formula  symmetry  theory  result
VGa₃  I4/mmm  PBEsol with the coupling to phonons  Sommerfeld coefficient γ 2.82 mJ/(mol K²)
Ra2ZrSe4  I4/mmm  r²SCAN+rVV10  volume 32.4 Å³ per atom
BaMn₂As₂  I4/mmm  r²SCAN+rVV10  electron effective mass 0.36 electron masses
LiBO₂  Pna2₁  r2SCAN  magnetic moment 0.00 μB per atom
Zn₂H₃(BF₄)  Pmn2₁  r²SCAN+rVV10  magnetic moment 0.00 μB per atom
Sc₂BC₂  I4/mmm  r2SCAN  lowest plasma frequency of any direction 2.94 eV; highest plasma frequency of any direction 5.34 eV; root-mean-square Fermi velocity 4.48 10⁵ m/s; resistivity times mean free path 15.6 10⁻¹⁶ Ω m²; resistivity times mean free path, along the best axis 10.5 10⁻¹⁶ Ω m²; resistivity times mean free path, along the worst axis 20.6 10⁻¹⁶ Ω m²
Ca2ZnGa2  Cmcm  r2SCAN  volume 23.0 Å³ per atom
Ba2PI  R-3m  r²SCAN+rVV10  magnetic moment 0.00 μB per atom